Q: What does harmonic transition-state theory on optB88-vdW//rev-vdW-DF2 give for the Ir(PF3)2* fragmentation step giving Ir(PF3)* + PF3* on an Ir(111) slab (remark: the same calculation in rev-vdW-DF2 missed its lab check on barriers; the saddle has no imaginary mode on a rigid slab)?
A: The log₁₀ of the forward rate constant kf (s⁻¹) at 200 °C is 7.3, the log₁₀ of the forward rate constant kf (s⁻¹) at 300 °C is 8.2, the log₁₀ of the forward rate constant kf (s⁻¹) at 400 °C is 8.8 and the log10(k_rev/s⁻¹) at 300 °C, per site at unit coverages is 8.6.